formula; space group; functional; result
monoclinic Hf-Fe-Bi compound Hf4Fe2Bi5; P2/m, #10; r2SCAN+rVV10; "states at the Fermi level per eV per atom of its element (Hf 5d) 0.42; states at the Fermi level per eV per atom of its element (Fe 3d) 0.55; states at the Fermi level per eV per atom of its element (Bi 6s) 0.026; states at the Fermi level per eV per atom of its element (Bi 6p) 0.42"
CaMg8Al4; I4/mmm; r2SCAN; "states at the Fermi level per eV per atom of its element (Ca 3d) 0.48; states at the Fermi level per eV per atom of its element (Al 3p) 0.40"
orthorhombic Sr-Au-Zn compound Sr3AuZn; Pmmn, #59; r2SCAN; "states at the Fermi level per eV per atom of its element (Sr 4d) 0.76; states at the Fermi level per eV per atom of its element (Au 5d) 0.041; states at the Fermi level per eV per atom of its element (Zn 3d) 0.004"
monoclinic vanadium tungsten aluminum carbide V4W2Al3C3; C2/c, #15; r2SCAN; "states at the Fermi level per eV per atom of its element (V 3d) 0.88; states at the Fermi level per eV per atom of its element (W 5d) 0.54; states at the Fermi level per eV per atom of its element (Al 3p) 0.082; states at the Fermi level per eV per atom of its element (C 2p) 0.046"
monoclinic Ag-Au-Zn compound Ag2Au3Zn4; C2/m, #12; r2SCAN; "states at the Fermi level per eV per atom of its element (Ag 4d) 0.036; states at the Fermi level per eV per atom of its element (Au 5d) 0.061; states at the Fermi level per eV per atom of its element (Zn 3d) 0.005"
tetragonal Y-Sc-Zr compound Y2ScZr; P4mm, #99; r2SCAN; "states at the Fermi level per eV per atom of its element (Y 4d) 1.29; states at the Fermi level per eV per atom of its element (Sc 3d) 0.86; states at the Fermi level per eV per atom of its element (Zr 4d) 1.01"
orthorhombic yttrium zirconium copper silicide Y2ZrCu4Si4; Immm, #71; r2SCAN; "states at the Fermi level per eV per atom of its element (Y 4d) 0.39; states at the Fermi level per eV per atom of its element (Zr 4d) 0.99; states at the Fermi level per eV per atom of its element (Cu 3d) 0.082; states at the Fermi level per eV per atom of its element (Si 3p) 0.17"
monoclinic calcium cerium vanadium oxide Ca3CeV4O12; Pm, #6; r2SCAN+U; "states at the Fermi level per eV per atom of its element (Ca 3d) 0.006; states at the Fermi level per eV per atom of its element (Ce 5d) 0.015; states at the Fermi level per eV per atom of its element (Ce 4f) 1.50; states at the Fermi level per eV per atom of its element (V 3d) 0.38; states at the Fermi level per eV per atom of its element (O 2p) 0.036"
tetragonal nickel gallium silicide Ni5GaSi; P4/mmm, #123; r2SCAN; "states at the Fermi level per eV per atom of its element (Ni 3d) 0.82; states at the Fermi level per eV per atom of its element (Ga 4s) 0.095; states at the Fermi level per eV per atom of its element (Ga 4p) 0.12; states at the Fermi level per eV per atom of its element (Si 3p) 0.29"
cubic Pd-Pt-Au-Bi compound PdPtAuBi; F-43m, #216; r2SCAN; "states at the Fermi level per eV per atom of its element (Pd 4d) 0.32; states at the Fermi level per eV per atom of its element (Pt 5d) 0.41; states at the Fermi level per eV per atom of its element (Au 5d) 0.13; states at the Fermi level per eV per atom of its element (Bi 6s) 0.16; states at the Fermi level per eV per atom of its element (Bi 6p) 0.41"
monoclinic La6Ge2AsS3; C2/m, #12; r2SCAN+rVV10; states at the Fermi level per eV per atom of its element (S 3p) 0.037
monoclinic hafnium niobium carbide Hf5NbC5; C2/m, #12; r2SCAN; "states at the Fermi level per eV per atom of its element (Hf 5d) 0.37; states at the Fermi level per eV per atom of its element (Nb 4d) 0.30; states at the Fermi level per eV per atom of its element (C 2p) 0.12"
orthorhombic V-Ga-Al compound V6GaAl5; Immm, #71; r2SCAN; "states at the Fermi level per eV per atom of its element (V 3d) 0.50; states at the Fermi level per eV per atom of its element (Ga 4s) 0.022; states at the Fermi level per eV per atom of its element (Ga 4p) 0.10; states at the Fermi level per eV per atom of its element (Al 3p) 0.11"
Nb3Al2; P4/mbm; r2SCAN; "states at the Fermi level per eV per atom of its element (Nb 4d) 0.52; states at the Fermi level per eV per atom of its element (Al 3p) 0.071"
rhombohedral Mn2Sn(PO4)3; R-3c, #167; r2SCAN+U; "states at the Fermi level per eV per atom of its element (Mn 3d) 0.78; states at the Fermi level per eV per atom of its element (Sn 5s) 0.007; states at the Fermi level per eV per atom of its element (Sn 5p) 0.011; states at the Fermi level per eV per atom of its element (P 3p) 0.011; states at the Fermi level per eV per atom of its element (O 2p) 0.091"
orthorhombic Hf-Fe-Zn compound Hf6FeZn5; Immm, #71; r2SCAN; "states at the Fermi level per eV per atom of its element (Hf 5d) 0.77; states at the Fermi level per eV per atom of its element (Fe 3d) 0.69; states at the Fermi level per eV per atom of its element (Zn 3d) 0.012"
CrRuRh2; I4/mmm; r2SCAN; "states at the Fermi level per eV per atom of its element (Cr 3d) 0.59; states at the Fermi level per eV per atom of its element (Ru 4d) 0.81; states at the Fermi level per eV per atom of its element (Rh 4d) 0.49"
Mo2MnB2; P4/mbm; r2SCAN; "states at the Fermi level per eV per atom of its element (Mo 4d) 0.49; states at the Fermi level per eV per atom of its element (Mn 3d) 0.48; states at the Fermi level per eV per atom of its element (B 2p) 0.055"
Ca2Ag5Zn5; Pmmm; r2SCAN; "states at the Fermi level per eV per atom of its element (Ca 3d) 0.58; states at the Fermi level per eV per atom of its element (Ag 4d) 0.042; states at the Fermi level per eV per atom of its element (Zn 3d) 0.007"
tetragonal silver telluride Ag3Te2; P4mm, #99; r2SCAN+rVV10; "states at the Fermi level per eV per atom of its element (Ag 4d) 0.12; states at the Fermi level per eV per atom of its element (Te 5s) 0.009; states at the Fermi level per eV per atom of its element (Te 5p) 0.84"
orthorhombic Ca-La-Ni-Cu compound CaLaNiCu; Amm2, #38; r2SCAN; "states at the Fermi level per eV per atom of its element (Ca 3d) 0.48; states at the Fermi level per eV per atom of its element (La 5d) 1.20; states at the Fermi level per eV per atom of its element (La 4f) 0.10; states at the Fermi level per eV per atom of its element (Ni 3d) 0.36; states at the Fermi level per eV per atom of its element (Cu 3d) 0.073"
Ca2Ag4Zn3Al; P-4m2; r2SCAN; "states at the Fermi level per eV per atom of its element (Ca 3d) 0.62; states at the Fermi level per eV per atom of its element (Ag 4d) 0.050; states at the Fermi level per eV per atom of its element (Zn 3d) 0.007; states at the Fermi level per eV per atom of its element (Al 3p) 0.80"
monoclinic Y4PdTeSe2; P2/m, #10; r2SCAN+rVV10; "states at the Fermi level per eV per atom of its element (Y 4d) 0.86; states at the Fermi level per eV per atom of its element (Pd 4d) 0.10; states at the Fermi level per eV per atom of its element (Te 5s) 0.006; states at the Fermi level per eV per atom of its element (Te 5p) 0.090; states at the Fermi level per eV per atom of its element (Se 4p) 0.081"
Cu2In3Ga9; Immm; r2SCAN; "states at the Fermi level per eV per atom of its element (Cu 3d) 0.096; states at the Fermi level per eV per atom of its element (In 5s) 0.17; states at the Fermi level per eV per atom of its element (In 5p) 0.21; states at the Fermi level per eV per atom of its element (Ga 4s) 0.084; states at the Fermi level per eV per atom of its element (Ga 4p) 0.27"